Computed values

V_Ga near the interface of Si3N4 on the polar faces of Al0.25Ga0.75N (3.9 Å into the Al0.25Ga0.75N from interface 2 (N-face (000-1) Al0.25Ga0.75N against Si3N4), site bonded to 4 N) was studied in TASK (remark: one site in one model; the defect moves or rebonds away from this site; the same calculation in HSE06 missed its lab check), where its effective correlation energy U for defect charge q = +3 equals 0.73 eV, its effective correlation energy U for defect charge q = +2 equals -0.92 eV and its effective correlation energy U for defect charge q = +1 equals 0.79 eV.
The reaction Ge-Ge + CH3OH → Ge-OCH3 + H-Ge of one molecule with one Ge-Ge bond in GeSe in the amorphous state (at the TS, representative 2.72 Å Ge–Ge bond, attacked Ge with 2 Se + 1 Ge neighbours, leaving Ge with 2 Se + 2 Ge neighbours at 114°, 115°, 127° to the bond) was studied in r2SCAN+rVV10 (remark: a learned potential made the glass), where its attacked-Ge Bader charge equals 0.90 e, its Bader charge q(Ge) of the leaving atom equals 0.54 e, its partial charge (Bader) on the molecule's O equals -1.15 e and its net Bader charge on the transferring H equals 0.17 e.
Within r2SCAN+rVV10, CoCp(CO)2 adsorbed on a free monolayer of WS2 (molecular adsorption, coverage 0.72 nm⁻²) is found to have an energy cost of deforming the surface to its adsorbed geometry of 0.00 eV, a deformation energy of the adsorbate of 0.00 eV, an adsorbate-surface interaction energy E_int at the adsorbed geometry of -0.53 eV and a non-local dispersion part of the adsorption energy of -0.40 eV.
An O atom (bonded to C, and to Hf of the surface) of intact adsorbed CO2 on a-HfO2 with F coverage of 6.7 nm⁻² (surface concentration Γ = 0.84 nm⁻²) was studied in PBEsol ΔSCF on r2SCAN+rVV10 geometries (remark: its lab check passed, but had no case like this; one small patch, and a learned potential made the glass; the surface is metastable, as it has a lower form; a bond of the surface opens), where its O 1s binding energy (referenced to the vacuum level of the adsorbate-free surface, calibrated to one measured line) equals 541.22 eV and its ΔEB(O 1s) relative to the substrate line equals 5.44 eV.
Within HSE06 on r2SCAN geometries, a Ga atom (bonded to 4 O at 1.82 to 1.87 Å) in In-Ga-O in the amorphous phase (In:Ga at. ratio 1:2) (melt-quench model no. 7, without defects) (remark: such values missed their lab check; a learned potential made the glass) is found to have a ⁷¹Ga C_Q of 18.0 MHz.
Within ωB97M-V/SMD//B3LYP-D4, the second transition state in the aqueous oxidation of the Si-Si bond of Si(OH)-Si at a corner of a ten-atom cage cut from silicon and capped with H, as on a (111) face (a cluster model of silicon) by H2SO5 (3 further explicit waters, etchant at 1 mol/L, its parts already together, multistep oxidation; at this point: Si-O forms, Si-Si breaks, O-O breaks and 2 H transfers) is found to have a WBI of the Si–Si bond to the leaving group of 0.80, an IAO-derived charge of the silicon center of 0.71 e and a net atomic charge of the leaving Si from IAO population analysis of 0.20 e.
an O vacancy with one H inside, in amorphous InHfO (cation ratio In:Hf = 5:1) (H bound to a pair of In atoms at distances of 1.94 and 2.01 Å, q = +1, no O closer to H than the one at 2.58 Å) was studied in DFT-r2SCAN (remark: a learned potential made the glass; this method's wavenumbers just missed their lab check), where its highest-frequency H vibrational mode (harmonic) equals 1330 cm-1 and its H Bader charge equals -0.48 e.
Within ωB97M-V/SMD//B3LYP-D4, TS-4 in the aqueous HF etching of silicon nitride, modelled as Si-N bond cleavage in the SiF3-N(SiH3)2 cluster (4 further explicit waters, etchant at 1 mol/L, associative path; at this point: Si-N breaks) is found to have a Wiberg bond index of the Si–N bond to the leaving group of 0.04, an IAO-derived charge of the silicon center of 2.06 e and a net atomic charge of the leaving N from IAO population analysis of -1.18 e.
Within rev-vdW-DF2, the reaction Mo(PF3)6* → Mo(PF3)5* + PF3* on Si-terminated Mo5Si3(110) (remark: this method missed its lab check) is found to have a transition-state energy relative to the adsorbed reactant of 1.34 eV and a transition-state energy referenced to the vapour-phase reactant of 0.87 eV.
An O atom (bonded to 3 Ga; 3.81 Å from the defect) at interstitial H (charge -1; as a hydroxyl; nearest metals Ga at 2.4 Å, Ga at 2.5 Å, Ga at 2.9 Å, Ga at 3.0 Å and Ga at 3.2 Å) in Ga-Zn-O in the amorphous phase (Ga:Zn at. ratio 5:1) was studied in HSE06 on r2SCAN geometries (remark: such values missed their lab check; a learned potential made the glass; metals trap two of the electrons; includes a lasting rearrangement of the glass), where its ¹⁷O quadrupole coupling constant (C_Q) equals 5.09 MHz.
Within HSE06-D3//r2SCAN+rVV10, pyridine adsorbed on bare diamond(100), with symmetric dimers (2×1) (molecular adsorption, coverage 0.99 nm⁻²) (remark: the same calculation in r2SCAN+rVV10 missed its lab check) is found to have an electronic adsorption energy ΔE_ads, exothermic negative of -6.28 eV.
Within LAK on r2SCAN geometries, an O atom (bonded to 2 Ga and 1 Zn; 3.66 Å from the defect) at an O vacancy (charge 0; the missing O was bonded to 1 Ga and 3 Zn; nearest metals Ga at 1.4 Å, Zn at 1.7 Å, Zn at 1.8 Å, Zn at 2.5 Å and Zn at 3.5 Å) in amorphous In-Ga-Zn oxide (In:Ga:Zn = 1:3:6) (remark: such values missed their lab check; a learned potential made the glass) is found to have a ¹⁷O quadrupole coupling constant (C_Q) of 5.52 MHz.
Within G0W0@ωB97X-D3(BJ)//ωB97X-D3(BJ), gaseous HfI(NMe2)3 (name: tris(dimethylamido)iodohafnium) (remark: not checked against measurements) is found to have a negative of the energy of occupied level 13 relative to vacuum, counted from the highest, degenerate levels grouped of 19.9 eV, a negative of the energy of occupied level 14 relative to vacuum, counted from the highest, degenerate levels grouped of 23.0 eV and a negative of the energy of occupied level 15 relative to vacuum, counted from the highest, degenerate levels grouped of 27.2 eV.
Within r2SCAN with HSE06 band edges, W on Ga's site in Ga3AlP4 (P-43m) (an ordered alloy, in the growth that favours it most, with chemical potentials relative to the elements of 0 eV for W and -0.21 eV for Ga) (remark: not checked against measurements) is found to have a formation energy (charge +3, Fermi level at VBM) of 2.31 eV, a formation energy (charge +2, Fermi level at VBM) of 1.88 eV, a formation energy (charge +1, Fermi level at VBM) of 1.82 eV, a formation energy (charge 0, Fermi level at VBM) of 2.99 eV, a formation energy (charge -1, Fermi level at VBM) of 4.76 eV and a formation energy (charge -2, Fermi level at VBM) of 7.37 eV.
Within RPBE ΔSCF on r2SCAN+rVV10 geometries, a surface Cu atom (bonded to 8 Cu, and to Mg of the adsorbate; level with the adsorbate-free surface's top heavy atom; one of 4 alike) beside reacted MgCp2 (split into C5H5Mg (on Cu) and C5H5 (on Cu)) on bare Cu(100) (coverage 0.99 per nm²) (remark: its lab check passed, but had no case like this; other products may be lower) is found to have a binding energy of the Cu 2p3/2 photoemission line (zero at the Fermi level, calibrated using one measured line) of 932.67 eV and a ΔEB(Cu 2p3/2) relative to the substrate line of -0.14 eV.
Within rev-vdW-DF2, CH2 on the (110) surface of molybdenum precovered with 2.9 (CH3)3CN species per nm² (A = 1.75 nm²) is found to have a Bader charge on the adsorbate (net) of -0.81 e, an adsorption-induced work function change of -0.03 eV and a highest-frequency harmonic mode of the adsorbate of 2922 cm-1.